Simulation summary

Task: estimate the r²SCAN+rVV10 result for the ligand transfer F* + SiCl2(CH3)2 → Cl* + SiFCl(CH3)2, which hands Cl to a top Hf atom (originally bonded to 5 F and 3 O) on fluorinated monoclinic HfO2(-111), with 18.3 F per nm² (1.31 nm² cell) (remark: the ligand ends on another atom; the starting site has a lower form; the surface is metastable, as it has a lower form).
Answer: Cl-Hf distance in the product between the atoms that were meant to bond 4.29 Å